Q: What does DFT-PBE give for tetragonal V3Pd2H3 (space group I4/mmm)?
A: The formation energy is -0.2 eV per atom.